Simulation summary

niobium copper indium carbide (Nb4CuInC2) [P-6m2] by r2SCAN meta-GGA -> ΔEf -0.40 eV/atom
C19H16O2 [P-1] by r2SCAN+rVV10 -> ΔEf -0.09 eV/atom